DFT results

Formula	Case	Theory	Remark	Shortest Hf-O bond distance [angstrom]	Length of the longest hafnium–oxygen bond [angstrom]	Hf(surface)-F(adsorbate) bond distance [angstrom]
hydroxyl-covered m-HfO2(-111) with terminal OH at 2.3/nm², bridging OH at 2.3/nm² and H2O at 2.3/nm²	surface Hf atom (bonded to 6 O, and to F of the adsorbate; 1.9 Å below the adsorbate-free surface's top heavy atom; one of 2 alike) beside reacted NF3 (split into FNO (with O from the slab, with no bond to the surface) and 2 × F (on Hf)), areal coverage of 0.76 per square nanometer	r²SCAN+rVV10	other products may be lower	2.00	2.36	1.98